Task: estimate the PBEsol ΔSCF on r²SCAN+rVV10 geometries result for a Cl atom (bonded to Ti of the surface) of the adsorbed product of the step TaCl5 → TaCl4* + Cl* on bare TiN(100) (coverage 0.86 per nm²) (remark: its lab check passed, but had no case like this; the product may have lower forms).
Answer: Cl 2p3/2 core-level binding energy (CLBE, Fermi-level reference, aligned to one measured peak) 197.89 eV

Task: estimate the PBEsol on HSE06 geometries result for Be on Al's site next to S on N's site in wurtzite AlN in P63mc (charge +1, spin 1/2, about Cs symmetry, nucleus: Al with 4 N at 1.89 to 1.90 Å, 1.9 Å from the atom with the most spin).
Answer: ²⁷Al C_Q 2.96 MHz and atomic spin population (Voronoi partitioning) -0.001 electrons

Task: estimate the r2SCAN result for Pt diffusing interstitially in Ta2N in P-31m, no. 162.
Answer: q_Bader(Pt) at the transition state -1.34 e, transition-state platinum magnetic moment 0 μB, relaxation volume at the saddle point 19.9 Å³, shortest Pt-Ta interatomic distance at the saddle point 2.29 Å and shortest Pt-N interatomic distance at the saddle point 2.76 Å

Task: estimate the r²SCAN+rVV10//rev-vdW-DF2 result for the reaction CH3OH* → CH3* + OH* on Ru(10-15) precovered with 1.2 dmbd per nm² (1.69 nm² cell, dmbd: 2,3-dimethylbutadiene) (remark: the same calculation in rev-vdW-DF2 missed its lab check on clean surfaces' barriers).
Answer: activation energy (E_a) relative to the adsorbed reactant state 1.34 eV, reverse barrier referenced to the products adsorbed separately 2.99 eV and saddle-point energy with respect to the gaseous reactant 0.24 eV

Q: What does harmonic transition-state theory on r²SCAN+rVV10//rev-vdW-DF2 give for the reaction CoH(PF3)4* → CoH(PF3)3* + PF3* on Co/Si-terminated CoSi(100) precovered with 6.4 Cl per nm² (1.56 nm² cell) (remark: the same calculation in rev-vdW-DF2 missed its lab check on clean surfaces' barriers; the energy of spin polarization is rev-vdW-DF2's; the slab's lower magnetic state isn't used; may be too fast, as any rise to the separated fragments isn't counted)?
A: The log10 of the forward rate constant in s⁻¹ at 200 °C is -2.5, the log10 of the forward rate constant in s⁻¹ at 300 °C is 0.2, the log10 of the forward rate constant in s⁻¹ at 400 °C is 2.1 and the log10(s_r) at 300 °C, with s_r the reactive sticking coefficient without blocking by the layer is -12.8.

Task: estimate the HSE06 on r²SCAN geometries result for Nb on Si's site at the Si core of the basal 30° Shockley partial in SiC in P63mc (4H polytype, Burgers vector 1/3⟨1-100⟩, line along ⟨11-20⟩, glide plane (0001), core structure: glide set, with its core atoms paired along the line, one defect per 12.3 Å of line) (remark: not checked against measurements).
Answer: ground-state charge of the core-segregated defect with E_F at the middle of the band gap 1 e, equilibrium charge state q in the bulk for E_F = E_VBM + E_g/2 1 e, +1/0 charge-state transition energy at the dislocation core, referenced to the bulk valence band edge 1.72 eV, 0/-1 charge-state transition energy at the dislocation core, referenced to the bulk valence band edge 2.84 eV, (+1/0) transition level above the bulk valence band maximum for the defect in bulk material 2.09 eV and (0/-1) transition level above the bulk valence band maximum for the defect in bulk material 2.82 eV

Q: What does PBE0-D3(BJ)//ωB97X-D3(BJ) give for the reactant adduct in the vapor-phase protolysis step SiF(OH)3 + H2O → Si(OH)4 + HF (singlet) (remark: not checked against measurements)?
A: The enthalpy at 298 K with respect to the infinitely separated reactants is -31.4 kJ/mol.

Task: estimate the r²SCAN on r²SCAN+rVV10 geometries result for an F atom (bonded to W, and to W of the surface; one of 3 alike) of intact adsorbed WF6 on clean W(110) surface (coverage 0.88 per nm²) (remark: at best metastable, as a reacted form is lower).
Answer: Bader effective charge of fluorine in the ground state -0.71 e, net Bader charge of the core-ionized fluorine atom, core-hole charge included -0.07 e and Bader electrons gained by the adsorbate upon core-hole creation (overestimates the charge transfer) 0.59

Task: estimate the PBEsol result for Nb on W's site next to O on Se's site in 2H-WSe2 in P63/mmc (2H polytype, at the measured lattice, charge -1, Cs symmetry, local vibrational mode: the 3rd highest of 5).
Answer: harmonic vibrational wavenumber 471 1/cm

Task: estimate the r²SCAN with HSE06 band edges result for interstitial Ti (Ti_i) in ordered In0.25Al0.75As in P-43m, no. 215 (an ordered alloy) (remark: a lower state may be missing; less sure for a partly filled d or f shell; a charge may not be stable; an unsure finite-size correction).
Answer: (+4/+3) CTL above the VBM 0.13 eV, (+4/+3) CTL below the CBM 2.02 eV, (+3/+2) CTL above the VBM 0.17 eV and (+3/+2) CTL below the CBM 1.98 eV

Q: What does r²SCAN+rVV10 on rescaled rev-vdW-DF2 geometries give for inward diffusion of F at the Si/Ti-terminated TiSi(210) surface (axes b < c < a, the most weakly bound atom of an adsorbed layer of 10.3 F atoms/nm² (10 per cell), with the others left on the surface, from its most stable site up to 2.15 Å deep to that 2.15 to 4.3 Å deep) (remark: not checked against measurements; metastable, as a structure with a displaced host atom lies over 1 eV lower; not the effective barrier, as the route passes a lower minimum that would trap the atom)?
A: The energy of the saddle point relative to the starting site, without zero-point energy is 0.95 eV.

Task: estimate the transition-state theory with Eckart tunneling on PBE0-D3(BJ)//ωB97X-D3(BJ) result for the gas-phase ligand exchange Si(CH3)3(OCH3) + Al(CH3)3 → Si(CH3)4 + Al(CH3O)(CH3)2 (remark: not checked against measurements).
Answer: log₁₀[k_∞(100 °C)/(cm³ molec⁻¹ s⁻¹)] -23.4, log₁₀[k_∞(200 °C)/(cm³ molec⁻¹ s⁻¹)] -21.9, log₁₀[k_∞(300 °C)/(cm³ molec⁻¹ s⁻¹)] -20.9 and log₁₀[k_∞(400 °C)/(cm³ molec⁻¹ s⁻¹)] -20.1